Computed values

Task: estimate the PBE0-D3(BJ)//ωB97X-D3(BJ) result for the gas-phase ligand exchange MoHCl3 + AlH3 → MoH2Cl2 + AlH2Cl (remark: not checked against measurements).
Answer: reaction enthalpy at 298 K -19.0 kJ/mol

Task: estimate the PW6B95-D3(BJ)//ωB97X-D3(BJ) result for the gas-phase protolysis MoH2(EtCp)2 + CH3OH → MoH(CH3O)(EtCp)2 + H2 (remark: the same calculation in ωB97M-V missed its lab check on transition metals' reaction enthalpies).
Answer: reaction enthalpy at 298 K 2.4 kJ/mol

Q: What does CCSD(T)//ωB97X-D3(BJ) give for the protonolysis reaction WF₆(g) + CH₃CH₂OH(g) → W(CH₃CH₂O)F₅(g) + HF(g) (remark: the same calculation in ωB97M-V missed its lab check on transition metals' reaction enthalpies)?
A: The reaction enthalpy at 298 K is -32.5 kJ/mol.

Q: What does PW6B95-D3(BJ)//ωB97X-D3(BJ) give for the ligand-exchange pathway from HfH₃I + SiH₄ to HfH₄ + SiH₃I in the gas phase (remark: not checked against measurements)?
A: The reaction enthalpy at 298 K is 129.7 kJ/mol.

Task: estimate the ωB97M-V//ωB97X-D3(BJ) result for the gas-phase oxidative addition TaHCp2 + Si2H6 → TaH(SiH3)2Cp2 (remark: this method missed its lab check on transition metals' reaction enthalpies; strong spin-orbit coupling is left out).
Answer: reaction enthalpy at 298 K -177.9 kJ/mol, Gibbs energy of reaction at 100 °C and 1 bar -102.0 kJ/mol, Gibbs energy of reaction at 200 °C and 1 bar -81.6 kJ/mol, Gibbs energy of reaction at 300 °C and 1 bar -61.3 kJ/mol and Gibbs energy of reaction at 400 °C and 1 bar -41.1 kJ/mol

Q: What does CCSD(T)//ωB97X-D3(BJ) give for the oxidative addition reaction RhCl₃ + GeH₄ → RhH(GeH₃)Cl₃ in the gas phase (remark: the same calculation in ωB97M-V missed its lab check on transition metals' reaction enthalpies; a ground state's spin is unsure; a species has a lower, rearranged form)?
A: The reaction enthalpy at 298 K is -97.2 kJ/mol.

Task: estimate the ωB97M-V//ωB97X-D3(BJ) result for the gas-phase ligand exchange Hf(N(CH3)2)3Cp + AlCl3 → Hf(N(CH3)2)2CpCl + Al(N(CH3)2)Cl2 (remark: not checked against measurements).
Answer: reaction enthalpy at 298 K -63.8 kJ/mol, Gibbs energy of reaction at 100 °C and 1 bar -65.3 kJ/mol, Gibbs energy of reaction at 200 °C and 1 bar -65.9 kJ/mol, Gibbs energy of reaction at 300 °C and 1 bar -66.5 kJ/mol and Gibbs energy of reaction at 400 °C and 1 bar -67.1 kJ/mol

Task: estimate the ωB97M-V//ωB97X-D3(BJ) result for the homogeneous gas reaction MoCl₄ + GeH₃ → MoCl₃ + GeH₃Cl (abstraction route) (remark: this method missed its lab check on transition metals' reaction enthalpies).
Answer: reaction enthalpy at 298 K -87.3 kJ/mol, Gibbs energy of reaction at 100 °C and 1 bar -90.1 kJ/mol, Gibbs energy of reaction at 200 °C and 1 bar -90.9 kJ/mol, Gibbs energy of reaction at 300 °C and 1 bar -91.8 kJ/mol and Gibbs energy of reaction at 400 °C and 1 bar -92.6 kJ/mol

Q: What does PBE0-D3(BJ)//ωB97X-D3(BJ) give for the gas-phase protolysis Pt(MeCp)(CH3)(OH)2 + H2O → Pt(MeCp)(OH)3 + CH4 (remark: the same calculation in ωB97M-V missed its lab check on transition metals' reaction enthalpies)?
A: The reaction enthalpy at 298 K is 26.4 kJ/mol.

Task: estimate the PBE0-D3(BJ)//ωB97X-D3(BJ) result for the gas-phase protolysis NbCp(CO)4 + HI → NbI(CO)4 + CpH (remark: the same calculation in ωB97M-V missed its lab check on transition metals' reaction enthalpies).
Answer: reaction enthalpy at 298 K 96.2 kJ/mol

Task: estimate the r2SCAN-D4//ωB97X-D3(BJ) result for the homogeneous gas-phase silylation step MoI₄ + Si₂H₆ → Mo(SiH₃)I₃ + SiH₃I (remark: not checked against measurements).
Answer: reaction enthalpy at 298 K 35.3 kJ/mol

Task: estimate the PW6B95-D3(BJ)//ωB97X-D3(BJ) result for the ligand-exchange pathway from InF₃ + GeH₄ to InHF₂ + GeH₃F in the gas phase (remark: not checked against measurements).
Answer: reaction enthalpy at 298 K -40.3 kJ/mol

Q: What does ωB97M-V//ωB97X-D3(BJ) give for the protonolysis reaction B(CH₃)₃(g) + PH₃(g) → CH₃B(CH₃)PH₂(g) + CH₄(g)?
A: The reaction enthalpy at 298 K is -14.1 kJ/mol, the Gibbs energy of reaction at 100 °C and 1 bar is -13.8 kJ/mol, the Gibbs energy of reaction at 200 °C and 1 bar is -14.3 kJ/mol, the Gibbs energy of reaction at 300 °C and 1 bar is -15.0 kJ/mol and the Gibbs energy of reaction at 400 °C and 1 bar is -15.7 kJ/mol.

Task: estimate the r2SCAN-D4//ωB97X-D3(BJ) result for the gas-phase ligand exchange Co(tmeda)Cl2 + SiH2I2 → Co(tmeda)ClI + SiH2ClI (tmeda: tetramethylethylenediamine) (remark: not checked against measurements).
Answer: reaction enthalpy at 298 K -28.8 kJ/mol

Q: What does PBE0-D3(BJ)//ωB97X-D3(BJ) give for the gas-phase abstraction Rh(cod)Cp + Br → Rh(cyclo[CH2CH2CHCHCH2CHCHCH])Cp + HBr (cod: 1,5-cyclooctadiene) (remark: the same calculation in ωB97M-V missed its lab check on transition metals' reaction enthalpies)?
A: The reaction enthalpy at 298 K is 0.1 kJ/mol.

Task: estimate the r2SCAN-D4//ωB97X-D3(BJ) result for the gas-phase protolysis RhCp(CO)2 + CH3C(O)OH → Rh(CH3C(O)O)(CO)2 + CpH (remark: the same calculation in ωB97M-V missed its lab check on transition metals' reaction enthalpies).
Answer: reaction enthalpy at 298 K 53.4 kJ/mol